Simulation summary

Al3Zr (space group I4/mmm), off-center Cl on Zr's site, D023 structure
functional: DFT-PBEsol
remark: not checked against measurements
E_f − E_f,min for Cl sites, Al-rich limit bounded by zero native defect formation energy: 0.00 eV
E_f − E_f,min for Cl sites, Zr-rich limit bounded by zero native defect formation energy: 1.41 eV
ΔEf relative to the most stable Cl site (midpoint chemical potentials): 0.00 eV

Ni2Al3 (space group #164), Cl at the Al position, Al site, Wyckoff position 2d
functional: DFT-r2SCAN
remark: not checked against measurements
E_f − E_f,min for Cl sites, Ni-rich limit bounded by zero native defect formation energy: 0.31 eV
E_f − E_f,min for Cl sites, Al-rich limit bounded by zero native defect formation energy: 1.95 eV
ΔEf relative to the most stable Cl site (midpoint chemical potentials): 1.13 eV

zirconium monosilicide (space group #63), off-center substitutional Cl at the Zr site
functional: DFT-r2SCAN
remark: not checked against measurements
E_f − E_f,min for Cl sites, Zr-rich limit bounded by zero native defect formation energy: 6.40 eV
E_f − E_f,min for Cl sites, Si-rich limit bounded by zero native defect formation energy: 0.00 eV
ΔEf relative to the most stable Cl site (midpoint chemical potentials): 2.51 eV

NiSi2 (space group Fm-3m), off-center Cl on Ni's site
functional: RPBE
remark: not checked against measurements; the real crystal may never be dilute in its defects
E_f − E_f,min for Cl sites, Ni-rich limit bounded by zero native defect formation energy: 2.04 eV
E_f − E_f,min for Cl sites, Si-rich limit bounded by zero native defect formation energy: 0.07 eV
ΔEf relative to the most stable Cl site (midpoint chemical potentials): 1.05 eV

Zr4Al3 (space group #191), off-center substitutional Cl at the Al site
functional: DFT-r2SCAN
remark: not checked against measurements; it's magnetic in only some functionals
E_f − E_f,min for Cl sites, Zr-rich limit bounded by zero native defect formation energy: 0.00 eV
E_f − E_f,min for Cl sites, Al-rich limit bounded by zero native defect formation energy: 1.18 eV
ΔEf relative to the most stable Cl site (midpoint chemical potentials): 0.00 eV

Cu (space group Fm-3m), interstitial Cl
functional: DFT-r2SCAN
remark: not checked against measurements; may not be converged with the cell's size
site energy of Cl relative to its most favourable site, E_f − E_f,min: 2.40 eV

Al2Y (space group #227), off-center substitutional Cl at the Al site
functional: DFT-PBEsol
remark: not checked against measurements
E_f − E_f,min for Cl sites, Al-rich limit bounded by zero native defect formation energy: 1.82 eV
E_f − E_f,min for Cl sites, Y-rich limit bounded by zero native defect formation energy: 0.00 eV
ΔEf relative to the most stable Cl site (midpoint chemical potentials): 0.02 eV

pentamolybdenum trisilicide (space group #140), Cl at the Si position, Si 4a site
functional: RPBE
remark: not checked against measurements
E_f − E_f,min for Cl sites, Mo-rich limit bounded by zero native defect formation energy: 0.74 eV
E_f − E_f,min for Cl sites, Si-rich limit bounded by zero native defect formation energy: 2.35 eV
ΔEf relative to the most stable Cl site (midpoint chemical potentials): 1.06 eV

lanthanum disilicide (space group #141), off-center substitutional Cl at the Si site
functional: DFT-r2SCAN
remark: not checked against measurements
E_f − E_f,min for Cl sites, La-rich limit bounded by zero native defect formation energy: 0.00 eV
E_f − E_f,min for Cl sites, Si-rich limit bounded by zero native defect formation energy: 1.10 eV
ΔEf relative to the most stable Cl site (midpoint chemical potentials): 0.00 eV

molybdenum (space group #229), interstitial Cl atom
functional: DFT-PBEsol
remark: not checked against measurements; may not be converged with the cell's size
site energy of Cl relative to its most favourable site, E_f − E_f,min: 3.02 eV

titanium trialuminide (space group #139), off-center substitutional Cl at the Ti site, D0₂₂ phase
functional: DFT-r2SCAN
remark: not checked against measurements
E_f − E_f,min for Cl sites, Al-rich limit bounded by zero native defect formation energy: 0.00 eV
E_f − E_f,min for Cl sites, Ti-rich limit bounded by zero native defect formation energy: 2.24 eV
ΔEf relative to the most stable Cl site (midpoint chemical potentials): 0.92 eV

Pd2Al3 (space group #164), interstitial Cl atom
functional: RPBE
remark: not checked against measurements; a host atom left its site as it relaxed
E_f − E_f,min for Cl sites, Pd-rich limit bounded by zero native defect formation energy: 0.00 eV
E_f − E_f,min for Cl sites, Al-rich limit bounded by zero native defect formation energy: 0.80 eV
ΔEf relative to the most stable Cl site (midpoint chemical potentials): 0.36 eV

titanium disilicide (space group #70), Cl at the Si position, a < b < c
functional: RPBE
remark: not checked against measurements
E_f − E_f,min for Cl sites, Ti-rich limit bounded by zero native defect formation energy: 0.00 eV
E_f − E_f,min for Cl sites, Si-rich limit bounded by zero native defect formation energy: 0.29 eV
ΔEf relative to the most stable Cl site (midpoint chemical potentials): 0.00 eV

yttrium monosilicide (space group #63), interstitial Cl atom
functional: RPBE
remark: not checked against measurements
E_f − E_f,min for Cl sites, Y-rich limit bounded by zero native defect formation energy: 2.73 eV
E_f − E_f,min for Cl sites, Si-rich limit bounded by zero native defect formation energy: 0.59 eV
ΔEf relative to the most stable Cl site (midpoint chemical potentials): 1.12 eV

Ru2Si (space group #62), Cl at the Si position
functional: DFT-r2SCAN
remark: not checked against measurements
E_f − E_f,min for Cl sites, Ru-rich limit bounded by zero native defect formation energy: 0.00 eV
E_f − E_f,min for Cl sites, Si-rich limit bounded by zero native defect formation energy: 1.19 eV
ΔEf relative to the most stable Cl site (midpoint chemical potentials): 0.15 eV

Al5W (space group #182), off-center substitutional Cl at the W site
functional: DFT-r2SCAN
remark: not checked against measurements
E_f − E_f,min for Cl sites, Al-rich limit bounded by zero native defect formation energy: 0.00 eV
E_f − E_f,min for Cl sites, W-rich limit bounded by zero native defect formation energy: 2.00 eV
ΔEf relative to the most stable Cl site (midpoint chemical potentials): 0.41 eV

Al8Mo3 (space group #12), off-center substitutional Cl at the Mo site, Mo site with multiplicity 2 and Wyckoff letter a, axes chosen so that β = 101°
functional: DFT-PBEsol
remark: not checked against measurements
E_f − E_f,min for Cl sites, Al-rich limit bounded by zero native defect formation energy: 0.32 eV
E_f − E_f,min for Cl sites, Mo-rich limit bounded by zero native defect formation energy: 1.36 eV
ΔEf relative to the most stable Cl site (midpoint chemical potentials): 0.32 eV

Al3Y (space group #194), off-center substitutional Cl at the Y site
functional: DFT-PBEsol
remark: not checked against measurements
E_f − E_f,min for Cl sites, Al-rich limit bounded by zero native defect formation energy: 0.00 eV
E_f − E_f,min for Cl sites, Y-rich limit bounded by zero native defect formation energy: 3.93 eV
ΔEf relative to the most stable Cl site (midpoint chemical potentials): 1.90 eV

NbSi2 (space group P6222), interstitial Cl
functional: DFT-r2SCAN
remark: not checked against measurements; a host atom left its site as it relaxed
E_f − E_f,min for Cl sites, Nb-rich limit bounded by zero native defect formation energy: 4.71 eV
E_f − E_f,min for Cl sites, Si-rich limit bounded by zero native defect formation energy: 3.68 eV
ΔEf relative to the most stable Cl site (midpoint chemical potentials): 3.57 eV

dizirconium silicide (space group #140), Cl at the Si position
functional: RPBE
remark: not checked against measurements
E_f − E_f,min for Cl sites, Zr-rich limit bounded by zero native defect formation energy: 0.00 eV
E_f − E_f,min for Cl sites, Si-rich limit bounded by zero native defect formation energy: 0.77 eV
ΔEf relative to the most stable Cl site (midpoint chemical potentials): 0.00 eV

tantalum (space group #229), off-center substitutional Cl at the Ta site
functional: RPBE
remark: not checked against measurements
site energy of Cl relative to its most favourable site, E_f − E_f,min: 0.00 eV

hafnium disilicide (space group #63), interstitial Cl atom
functional: DFT-r2SCAN
remark: not checked against measurements; a host atom left its site as it relaxed
E_f − E_f,min for Cl sites, Hf-rich limit bounded by zero native defect formation energy: 3.57 eV
E_f − E_f,min for Cl sites, Si-rich limit bounded by zero native defect formation energy: 2.65 eV
ΔEf relative to the most stable Cl site (midpoint chemical potentials): 3.11 eV

Al5Mo (space group #167), off-center substitutional Cl at the Al site, Al 18e site
functional: DFT-PBEsol
remark: not checked against measurements
E_f − E_f,min for Cl sites, Al-rich limit bounded by zero native defect formation energy: 1.00 eV
E_f − E_f,min for Cl sites, Mo-rich limit bounded by zero native defect formation energy: 0.00 eV
ΔEf relative to the most stable Cl site (midpoint chemical potentials): 0.00 eV

niobium trialuminide (space group #139), interstitial Cl atom, D0₂₂ phase
functional: DFT-PBEsol
remark: not checked against measurements; may not be converged with the cell's size
E_f − E_f,min for Cl sites, Al-rich limit bounded by zero native defect formation energy: 4.61 eV
E_f − E_f,min for Cl sites, Nb-rich limit bounded by zero native defect formation energy: 2.69 eV
ΔEf relative to the most stable Cl site (midpoint chemical potentials): 3.08 eV